- TiMo5Ge2 (P-4m2), neutral Ge_Mo center (next to 2 Ti), 32-atom supercell, referenced to the pure elements: PET-OMat-S (machine-learned potential) defect formation energy 1.39 eV